First-principles data

| crystal | space group | system | method | computed band gap [eV] | experimental value |
|---|---|---|---|---|---|
| pyrite-type GeN2 | Pa-3 | at 15 GPa | DD-r2SCANH | 4.75 | - |
| rock salt barium oxide | - | +0.5% biaxial strain in the (110) plane | r2SCAN meta-GGA | 2.38 | unstrained BaO (NaCl structure, Fm-3m): band gap 3.98 eV (2 K, direct, at X) |
| Bi2 Na1 O6 Ta1 | R3, No. 146 | +3% biaxial strain in the (10-10) plane, other dimensions held | HSEsol | 4.17 | - |
| Ag1 Bi4 Ni1 | P4/mmm, No. 123 | - | HSE06 hybrid DFT | 0.00 | - |
| SrN2 | C2/c | - | HSEsol | 0.00 | - |
| Ca1 Cs2 I4 | I4/mmm, No. 139 | +0.8% biaxial strain in the (001) plane | TASK | 5.30 | - |
| Br2 Ca1 Cl1 Na1 | Cmcm, No. 63 | - | HSE06 hybrid DFT | 5.43 | - |
| cubic antiperovskite Sr3SnO | - | - | B1WC | 0.28 | - |
| Si3Ge7 | R3m | - | HSE06 hybrid DFT | 0.93 | - |
| Ac1 K1 Se1 Te1 | R3m, No. 160 | - | r2SCAN meta-GGA | 2.39 | - |
| Ca1 Ir4 Y1 | F-43m, No. 216 | +3% biaxial strain in the (001) plane | HSE06 hybrid DFT | 0.00 | - |
| Ga1 In1 | P4/mmm, No. 123 | - | HSE06 hybrid DFT | 0.00 | - |
| Zn | R-3m | - | HISS | 0.00 | Zn (phase not stated): band gap 0 eV (a metal, no gap) |
| Br1 Cl2 Ga1 | C2/m, No. 12 | at 4.5 GPa | sX-LDA | 4.61 | - |
| Hf1 O4 Sn1 | P-421m, No. 113 | - | BLYP | 2.15 | - |
| Al5 Co4 Pt1 | P4/mmm, No. 123 | +3.38% shear strain between [110] and [001] | HSE12s+SOC | 0.00 | - |